Simulation summary

transition-state theory on PBEsol with r2SCAN+rVV10's prefactor gives a single Sb adatom at a B step (with a triangular microfacet) of Ag(111) (remark: the same calculation in r2SCAN+rVV10 missed its lab check on barriers; only a scale, as the barrier is under 3 kT) a k_terrace per path for hopping (T = 25 °C) of 2.6e+11 s⁻¹, a k_terrace per path for hopping (T = 100 °C) of 3.8e+11 s⁻¹, a k_terrace per path for hopping (T = 250 °C) of 5.9e+11 s⁻¹ and a k_terrace per path for hopping (T = 400 °C) of 7.6e+11 s⁻¹.